Crystal & Space group & System & Method & Volume [A^3/atom] \\
\hline
SrCu2O2 & I41/amd & +1% uniaxial strain along [001] & PBEsol & 14.3 \\